{"formula": "HfZrO4", "sg": "Cmmm", "case": "Be on Hf's site", "xc": "G0W0@r2SCAN + r2SCAN relaxation energies", "remark": "the host's gap may be too narrow; the carriers probably lie mostly on the host's atoms; not converged with the cell's size; not checked against measurements", "transition level above valence band (+2/+1) [eV]": 1.38}